{"compound": "α-quartz SiO2(0001) with 9.7 geminal silanols per nm²", "system": "etch step (*O)SiF3 + HCl(g) + NH3(g) → *OH + NH3(g) + SiClF3(g) (HCl breaking the last Si-O back bond, with NH3 as the proton's relay; once the site has reacted with 1 HF), 1.44 nm² cell", "method": "r2SCAN+rVV10", "length of the new O-H bond in the product [Å]": 0.98}